{"compound": "LiScSe2", "space_group": "P-3m1, No. 164", "method": "PBEsol", "static dielectric constant": 21.4}